Computed values

According to r2SCAN, the (1 1 -2) facet of Ta<sub>5</sub>Co [C2/m, no. 12] has a surface energy σ of 2.7 J m⁻².